TaNbB2 [P4/mmm, no. 123], on the lattice of NbTaC2 by SCAN -> D(E) averaged from about 0.2 eV below to about 0.2 eV above EF 0.176 states/eV per atom, mean Fermi speed 5.923 10⁵ m/s
SnZnTi2 [Pmmm, no. 47] by r2SCAN+rVV10 -> D(E) averaged from about 0.2 eV below to about 0.2 eV above EF 0.668 states/eV per atom, mean Fermi speed 3.588 10⁵ m/s
MnNi2Ge [Fm-3m], on the lattice of MnNi2Sb by PBEsol -> D(E) averaged from about 0.2 eV below to about 0.2 eV above EF 0.694 states/eV per atom, mean Fermi speed 4.055 10⁵ m/s, spin polarisation in the vicinity of the Fermi level -21.30 %, G_VRH 10.55 GPa, Hill Young's modulus EH 30.48 GPa, elastic constant C11 95.79 GPa
PbGe2SnTe5 [P3m1] by LDA (VWN) (remark: doubtful) -> D(E) averaged from about 0.2 eV below to about 0.2 eV above EF 0.509 states/eV per atom
InGaNSb [Pmc21], -2% uniaxial strain along [001] by MS2 -> D(E) averaged from about 0.2 eV below to about 0.2 eV above EF 0.113 states/eV per atom
InCa3 [Fm-3m, no. 225] by PBE -> D(E) averaged from about 0.2 eV below to about 0.2 eV above EF 0.693 states/eV per atom, mean Fermi speed 4.062 10⁵ m/s
delafossite CoPdO2 by SCAN (remark: doubtful) -> D(E) averaged from about 0.2 eV below to about 0.2 eV above EF 0.110 states/eV per atom
Mn2SiB [Pmn21, no. 31], on the lattice of Mn2GaB by PBEsol -> D(E) averaged from about 0.2 eV below to about 0.2 eV above EF 0.755 states/eV per atom, spin polarisation in the vicinity of the Fermi level -20.69 %, largest on-site spin moment 1.945 Bohr magnetons
ReMnAl2Sn2 [P-4m2] by PBEsol -> D(E) averaged from about 0.2 eV below to about 0.2 eV above EF 0.353 states/eV per atom, spin polarisation in the vicinity of the Fermi level -31.05 %, largest on-site spin moment 2.646 Bohr magnetons
Cd3PBi [Cmme], at 2 GPa by r2SCAN (remark: doubtful) -> D(E) averaged from about 0.2 eV below to about 0.2 eV above EF 0.277 states/eV per atom
Pt2Ge [P63/mmc, no. 194] by WC+SOC -> D(E) averaged from about 0.2 eV below to about 0.2 eV above EF 0.530 states/eV per atom
bcc In by revPBE -> D(E) averaged from about 0.2 eV below to about 0.2 eV above EF 0.467 states/eV per atom, mean Fermi speed 15.02 10⁵ m/s
PtSnSe4 [P-3m1, no. 164], -1.5% biaxial strain in the (0001) plane by LDA -> D(E) averaged from about 0.2 eV below to about 0.2 eV above EF 0.150 states/eV per atom
AsMn2SbO6 [R3m, no. 160], +3% biaxial strain in the (0001) plane by PBE -> D(E) averaged from about 0.2 eV below to about 0.2 eV above EF 0.160 states/eV per atom, spin polarisation in the vicinity of the Fermi level 100 %, largest on-site spin moment 3.756 Bohr magnetons, average in-plane normal stress (+ tensile, − compressive) 6.432 GPa
WTi4C5 [R-3m, no. 166] by LAK -> D(E) averaged from about 0.2 eV below to about 0.2 eV above EF 0.206 states/eV per atom
NbVO4 [Cmmm, no. 65], +3% biaxial strain in the (010) plane by PBE+rVV10L -> D(E) averaged from about 0.2 eV below to about 0.2 eV above EF 0.578 states/eV per atom, spin polarisation in the vicinity of the Fermi level 86.69 %, largest on-site spin moment 1.600 Bohr magnetons
Ru3Nb2 [R-3m, no. 166] by PBE -> D(E) averaged from about 0.2 eV below to about 0.2 eV above EF 1.147 states/eV per atom
MoLa2SbSe2 [P-4m2, no. 115], on the lattice of La2MoSbTe2 by optB88-vdW -> D(E) averaged from about 0.2 eV below to about 0.2 eV above EF 0.946 states/eV per atom
Eu3PBi [P-6m2, no. 187] by PBE -> D(E) averaged from about 0.2 eV below to about 0.2 eV above EF 1.220 states/eV per atom, spin polarisation in the vicinity of the Fermi level 97.56 %, largest on-site spin moment 6.758 Bohr magnetons
Ni4Pt2FeCr [Pmmm, no. 47] by PBEsol -> D(E) averaged from about 0.2 eV below to about 0.2 eV above EF 1.078 states/eV per atom, spin polarisation in the vicinity of the Fermi level 15.02 %, largest on-site spin moment 3.063 Bohr magnetons
Ta3W2Al5 [P4/mmm], on the lattice of Ta3W2Ru5 by WC -> D(E) averaged from about 0.2 eV below to about 0.2 eV above EF 0.823 states/eV per atom
TlZr2C MAX phase, -3% biaxial strain in the (11-20) plane by PBEsol -> D(E) averaged from about 0.2 eV below to about 0.2 eV above EF 0.310 states/eV per atom, average in-plane normal stress (+ tensile, − compressive) -9.351 GPa
NbVC2 [R-3m, no. 166] by LDA -> D(E) averaged from about 0.2 eV below to about 0.2 eV above EF 0.421 states/eV per atom, mean Fermi speed 5.012 10⁵ m/s
VCo3GeSi3 [R3] by r2SCAN -> D(E) averaged from about 0.2 eV below to about 0.2 eV above EF 0.876 states/eV per atom
Hf4ZrN5 [I4/mmm], -2% biaxial strain in the (001) plane by LAK -> D(E) averaged from about 0.2 eV below to about 0.2 eV above EF 0.277 states/eV per atom
Pd2Ni2GeSi3 [Pm], +1.5% biaxial strain in the (001) plane by r2SCAN -> D(E) averaged from about 0.2 eV below to about 0.2 eV above EF 0.288 states/eV per atom
Pb2SnCdLi2 [R3m, no. 160] by PBE -> D(E) averaged from about 0.2 eV below to about 0.2 eV above EF 0.351 states/eV per atom, G_VRH 7.57 GPa, Hill Young's modulus EH 21.03 GPa, elastic constant C11 43.84 GPa, elastic constant C12 24.79 GPa, elastic constant C13 23.65 GPa
PtCuGa [F-43m], on the lattice of PtCuAl by r2SCAN+rVV10 -> D(E) averaged from about 0.2 eV below to about 0.2 eV above EF 0.392 states/eV per atom, mean Fermi speed 9.652 10⁵ m/s
Ga2NP [P3m1, no. 156], -1% biaxial strain in the (0001) plane by revTPSS -> D(E) averaged from about 0.2 eV below to about 0.2 eV above EF 0.089 states/eV per atom
VScSi2 [Pmc21, no. 26], +1.5% uniaxial strain along [001] by PBEsol -> D(E) averaged from about 0.2 eV below to about 0.2 eV above EF 0.373 states/eV per atom, ΔE vs. the undeformed cell 1.457 meV/atom, uniaxial stress σ (positive in tension) 2.042 GPa
AuBiO2 [P4mm] by PBE (remark: doubtful: the average over energy may be far from the value at the Fermi level itself, and can even change the other way) -> D(E) averaged from about 0.2 eV below to about 0.2 eV above EF 0.178 states/eV per atom
Ni4Pd [R-3m, no. 166], no spin by LAK -> D(E) averaged from about 0.2 eV below to about 0.2 eV above EF 2.424 states/eV per atom